{"compound": "tetragonal Zn2SSe", "space_group": "No. 122", "method": "DFT-PBEsol", "elastic constant C33 [GPa]": 97.57, "elastic constant C44 [GPa]": 43.80, "Poisson's ratio (Voigt–Reuss–Hill average)": 0.308, "isotropic aggregate V_P [km/s]": 4.847, "transverse elastic wave velocity in the polycrystal [km/s]": 2.552, "Θ_D (elastic) [K]": 309.1}